First-principles data

| formula | symmetry | system | method | remark | result |
|---|---|---|---|---|---|
| In6AlSb7 | P1, #1 | Cd_In center (site 3 of 3), 1 in 12 | GAM | - | computed gap between filled and empty levels 0.000 eV |
| Sc2Ge3S3Te3 | R3m, #160 | - | rVV10 | - | density of states within about 0.4 eV of the Fermi level 0.330 states/eV per atom |
| ZrP2O6F2 | P-3m1, #164 | 2D slab, 2 layers | rVV10 | - | ionization potential 8.09 eV |
| CsRb2ScF6 | Fm-3m, #225 | - | SevenNet-0 (machine-learned potential) | - | volume 22.7 Å³/atom |
| SrPt3Si2 | P6/mmm | - | r²SCAN | - | lattice constant a 5.714 Å; lattice constant c 3.738 Å |
| Nb3Mo13 | Pm-3m, #221 | neutral V_Mo center (site 1 of 4), 32-atom cell | HSE06 | doubtful | density of states within about 0.4 eV of the Fermi level 0.534 states/eV per atom |
| ordered Mg0.25Cd0.25Zn0.5Te0.25Se0.75 | Pm, #6 | - | r2SCAN0 | doubtful: it includes the strain energy of another functional's geometry | energy of mixing from MgCdZn2Te4 and MgCdZn2Se4 in the R3m structure 38.09 meV/atom |
| Mg4IrCu2 | R-3m, #166 | - | r2SCAN+SOC | - | volume 16.8 Å³/atom |
| Mn2Zn5 | - | (001) thin film, about 10 Å thick ({11-23} on the underlying hexagonal axes), with Cr for the outermost Mn | r²SCAN | - | density of states within about 0.2 eV of the Fermi level 0.459 states/eV per atom; spin polarisation near the Fermi level -22.83 %; largest spin moment on one atom 4.045 μB |
| Fe2Co3 | R-3m, #166 | - | PBEsol | not the ground state | volume 10.5 Å³/atom |
| BeSeO | P213, #198 | - | AK13 | - | electron effective mass 0.90 m_e |
| Ag2In2S3Te | C2 | As substituting for Te, 12.5% As | HSE06 | - | lattice constant a 13.03 Å; lattice constant b 6.006 Å; lattice constant c 6.112 Å; mean distance from the doped site to its 4 nearest neighbours 2.628 Å; change in volume per atom -0.664 % |
| MgMnRhPt(110) surface | F-43m, #216 | 6.5 Å film | HSE06 | - | computed band gap 0.00 eV |
| AgPb2ClBr4(100) surface | C2/m, #12 | 11.9 Å film | PBEsol | - | ionization potential 6.35 eV |
| Ga4Al4Te3Se5 | P3m1 | - | HSE06+D3(BJ) | - | computed widest gap near the Fermi level 1.339 eV; computed gap between filled and empty levels 1.339 eV |
| EuTaO4 | C2/c, #15 | N_O center (3-fold site), 1 in 16 | PBEsol | - | lattice constant a 7.051 Å; lattice constant b 11.03 Å; lattice constant c 5.094 Å; mean distance from the doped site to its nearest neighbour 1.986 Å; change in volume per atom 0.601 % |
| ordered In0.2Al0.8P0.8As0.2(11-20) surface | R3m, #160 | 4.0 Å film | HISS | - | ionization potential 6.66 eV |
| delta-AuSn | P63/mmc, #194 | Si_Au center, 1 in 16 | r2SCAN+D3(BJ)-ATM | - | substitution energy 1.17 eV |
| KMnSbI6(11-20) surface | P312, #149 | 11.3 Å film | MACE-MPA-0 (machine-learned potential) | - | surface energy 0.08 J/m2 |
| ordered Ga0.6Al0.4P0.2As0.8 | Cm, #8 | - | PET-MAD-S 1.6 (machine-learned potential) | - | lowest optical phonon at the zone centre (negative if imaginary) 70.94 cm⁻¹ |
| ScPtPdIn | F-43m | (110) surface, 4.6 Å film | HSE06 | doubtful: it includes the strain energy of another functional's geometry | surface energy 1.19 J/m2 |
| 2H-VSe2 | P63/mmc, #194 | neutral H_i center, 24-atom cell, V-rich | HSE06+D3(BJ) | doubtful: it includes the strain energy of another functional's geometry | formation energy 0.08 eV |
| ErFe2Si2 | I4/mmm, #139 | - | HISS | - | density of states within about 0.2 eV of the Fermi level 0.202 states/eV per atom; spin polarisation near the Fermi level -3.40 %; largest spin moment on one atom 2.982 μB |
| KLi2AgI4 | Aem2 | - | HSE06 | - | formation energy -1.22 eV/atom |
| Ba3Au4Cu2(001) surface | C2/m, #12 | 8.7 Å film | HSE06 | - | work function 2.75 eV |
| CaPb2SnS4 | P2/m | - | AM05 | doubtful: it includes the strain energy of another functional's geometry | formation energy -0.86 eV/atom |
| Hf2PdCu2 | P4/mbm | (100) surface, 10.2 Å film | HSE06 | - | work function 3.59 eV |
| MgHfZn2(110) surface | Fm-3m, #225 | 6.9 Å film | SOGGA | doubtful: it includes the strain energy of another functional's geometry | surface energy 1.53 J/m2 |
| IrSb | P63/mmc | (11-20) surface, 12.0 Å film | PBEsol | - | surface energy 1.22 J/m2 |
| FeN2 | Pnnm, #58 | - | r2SCAN+SOC | - | magnetic moment 0.00 μB/atom |
| La2Zn2In | P4/mbm, #127 | - | PBEsol | - | lowest optical phonon at the zone centre (negative if imaginary) 47.16 cm⁻¹ |
| Ba2Au2Sn(100) surface | Immm, #71 | 9.5 Å film | r2SCAN+D3(BJ) | - | work function 2.72 eV |